DFT results

compound; symmetry; method; volume [Å³ per atom]
Rh5Ni; Cmmm; BEEF-vdW; 13.8